PBEsol run on Ir4NiCuGa2 (space group P4/mmm), Fe substituting for Ni, 1 in 4 finished: near-Fermi-level density of states (DOS, window half-width ≈ 0.4 eV) = 0.826 states/eV per atom, near-EF spin polarization = -4.63 %, cell spin magnetic moment = 8.851 μB, largest on-site spin moment = 3.163 μB
r2SCAN+D3(BJ) run on trigonal Hf₂ZrS₄Te₂ (space group P3̄m1, no. 164), neutral vacant tellurium site, supercell size: 36 atoms finished: near-Fermi-level density of states (DOS, window half-width ≈ 0.4 eV) = 0.275 states/eV per atom
HSE06 run on Sc2NiAl8 (space group P4/mmm) finished: near-Fermi-level density of states (DOS, window half-width ≈ 0.4 eV) = 0.265 states/eV per atom
PBEsol run on SrMg4AgZn2 (space group R-3m), Cd substituting for Ag, 25% Cd finished: near-Fermi-level density of states (DOS, window half-width ≈ 0.4 eV) = 0.425 states/eV per atom
HISS run on tetragonal niobium rhodium silicide NbRh₅Si (space group P4/mmm, no. 123), gold-for-rhodium substitution (11-fold site), 1 in every 20 substituted finished: near-Fermi-level density of states (DOS, window half-width ≈ 0.4 eV) = 0.478 states/eV per atom
HSE06 run on Ti2ZnO (space group P21/m), neutral Zn vacancy, 32-atom cell finished: near-Fermi-level density of states (DOS, window half-width ≈ 0.4 eV) = 0.505 states/eV per atom
PBEsol run on tetragonal Hf₄FePt intermetallic (space group P4/mcc, no. 124) finished: near-Fermi-level density of states (DOS, window half-width ≈ 0.4 eV) = 1.077 states/eV per atom
r²SCAN run on monoclinic CaFe₄Al₈ intermetallic (space group C2/m, no. 12), neutral interstitial boron atom, supercell size: 26 atoms finished: near-Fermi-level density of states (DOS, window half-width ≈ 0.4 eV) = 0.422 states/eV per atom, near-EF spin polarization = -34.55 %, cell spin magnetic moment = 13.37 μB, largest on-site spin moment = 1.927 μB
PBEsol run on hexagonal LaNi₄Au intermetallic (space group P6̄m2, no. 187) finished: near-Fermi-level density of states (DOS, window half-width ≈ 0.4 eV) = 1.029 states/eV per atom, near-EF spin polarization = -22.82 %, largest on-site spin moment = 0.251 μB
r²SCAN run on rhombohedral sodium technetium iodide Na₂TcI₆ (space group R3̄, no. 148) finished: near-Fermi-level density of states (DOS, window half-width ≈ 0.4 eV) = 0.834 states/eV per atom
OFR2 run on tetragonal vanadium selenide V₅Se₄ (space group I4/m, no. 87) finished: near-Fermi-level density of states (DOS, window half-width ≈ 0.4 eV) = 0.686 states/eV per atom
MS2 run on rhombohedral Ba₂Mg₁₇ intermetallic (space group R3̄m, no. 166) finished: near-Fermi-level density of states (DOS, window half-width ≈ 0.4 eV) = 0.512 states/eV per atom
r²SCAN run on tetragonal TiRuAl₅ intermetallic (space group P4/mmm, no. 123), zirconium-for-titanium substitution, 1 in every 4 substituted finished: near-Fermi-level density of states (DOS, window half-width ≈ 0.4 eV) = 0.379 states/eV per atom
r²SCAN run on tetragonal SrY₃In₄ intermetallic (space group P4/mmm, no. 123) finished: near-Fermi-level density of states (DOS, window half-width ≈ 0.4 eV) = 0.538 states/eV per atom
TM run on monoclinic Ru₂IrRhCo₅Pt (space group Cm, no. 8) finished: near-Fermi-level density of states (DOS, window half-width ≈ 0.4 eV) = 1.296 states/eV per atom, near-EF spin polarization = -20.79 %, largest on-site spin moment = 1.870 μB
HSE06 run on tetragonal hafnium zirconium titanium nitride Hf₂ZrTiN₄ (space group P4/mmm, no. 123), oxygen-for-nitrogen substitution (next to 4 Hf and 2 Zr), 1 in every 16 substituted finished: near-Fermi-level density of states (DOS, window half-width ≈ 0.4 eV) = 0.314 states/eV per atom
LDA run on orthorhombic La₄As₂TeS (space group Imma, no. 74) finished: near-Fermi-level density of states (DOS, window half-width ≈ 0.4 eV) = 0.350 states/eV per atom
rMS-RPBEl run on hexagonal tantalum tungsten molybdenum selenide Ta₂WMoSe₈ (space group P6̄m2, no. 187), chlorine-for-selenium substitution (site 2 of 4), 1 in every 32 substituted finished: near-Fermi-level density of states (DOS, window half-width ≈ 0.4 eV) = 0.381 states/eV per atom
HSE06 run on monoclinic CaCu₄In₈ intermetallic (space group C2/m, no. 12), neutral copper-on-indium antisite defect (10-fold site), supercell size: 26 atoms finished: near-Fermi-level density of states (DOS, window half-width ≈ 0.4 eV) = 0.278 states/eV per atom
HISS run on cubic palladium nickel antimonide PdNiSb (space group F4̄3m, no. 216), lead-for-antimony substitution, 1 in every 8 substituted finished: near-Fermi-level density of states (DOS, window half-width ≈ 0.4 eV) = 0.438 states/eV per atom
r²SCAN run on rhombohedral Ru₅Rh intermetallic (space group R32, no. 155) finished: near-Fermi-level density of states (DOS, window half-width ≈ 0.4 eV) = 0.844 states/eV per atom
BEEF-vdW run on Co6AgCu (space group C2/m), neutral Ag-on-Co antisite (next to 3 Ag, 8 Co and 1 Cu), 32-atom cell finished: near-Fermi-level density of states (DOS, window half-width ≈ 0.4 eV) = 1.103 states/eV per atom, near-EF spin polarization = -73.21 %, cell spin magnetic moment = 38.05 μB, largest on-site spin moment = 1.687 μB
HSE12s run on cubic DyNi₄Cd intermetallic (space group F4̄3m, no. 216) (remark: not the ground state) finished: near-Fermi-level density of states (DOS, window half-width ≈ 0.4 eV) = 0.815 states/eV per atom, near-EF spin polarization = -59.38 %, largest on-site spin moment = 4.440 μB
r²SCAN run on Au (space group Fm-3m), Mo substituting for Au, 1 in 27 finished: near-Fermi-level density of states (DOS, window half-width ≈ 0.4 eV) = 0.294 states/eV per atom, near-EF spin polarization = -9.49 %, cell spin magnetic moment = 3.746 μB, largest on-site spin moment = 2.611 μB